Computed values

Calculations on scandium monotelluride(11-20) in P63/mmc, No. 194 (10.2 Å thick layer) with HSE06 yield a density of states within about 0.4 eV of the Fermi level of 0.574 states/eV per atom.